Simulation summary

formula  symmetry  case  functional  remark  result
CsK2Au2  #36  (100) facet, thickness t = 10.3 Å  r²SCAN+SOC  doubtful: it includes the strain energy of another functional's geometry  surface energy 0.2 J/m^2
Co4Pt5Cu  #123  -  EAM (force field)  -  bulk modulus 227 GPa